Computed values

Within r2SCAN, GaAl$_{2}$Fe$_{6}$B$_{6}$ (C2/m) is found to have a mean distance from Al to its 2 nearest neighbours of 2.246 Å and a mean distance from Ga to its 2 nearest neighbours of 2.262 Å. Within HSE06, Al4GaN3As2 (P1) is found to have a mean distance from Al to its 2 nearest neighbours of 1.932 Å. ordered Sr$_{2}$Al$_{1.5}$Ga$_{1.5}$ (Amm2) was studied in r2SCAN, where its mean distance from Al to its 2 nearest neighbours equals 2.556 Å.